Computed values

| crystal | space group | functional | result |
|---|---|---|---|
| trigonal Cd3MgSe2Te2 | P3m1, #156 | SevenNet-l3i5+D3(BJ) (machine-learned potential) | elastic constant C44 9.97 GPa; isotropic Poisson ratio (VRH) 0.380; aggregate compressional wave velocity VP 3.335 km s⁻¹; transverse wave speed cT in a polycrystalline solid 1.466 km s⁻¹; Debye temperature from elastic constants 156.5 K |
| trigonal MgCdZn2S4 | P3m1, #156 | MACE-MPA-0 (machine-learned potential) | elastic constant C44 18.62 GPa |